Calculated properties

Sc2TaNbO8 in C222
functional: r2SCAN
avg. distance from Nb to its 6 NNs: 1.986 Å

K₃B₂Ta₂NbO₁₂ in Amm2
functional: r2SCAN
avg. distance from Nb to its 6 NNs: 1.980 Å

monoclinic AlNbO4 in C2/m
functional: PBEsol
avg. distance from Nb to its 6 NNs: 2.012 Å